First-principles data

CsGe2Ta8Te8 (C222), no spin by r2SCAN+rVV10 => energy of formation -0.51 eV per atom
Ba3Y2Ag2O5Te2 (Cmc21) by r2SCAN meta-GGA => net moment 0.00 μB per atom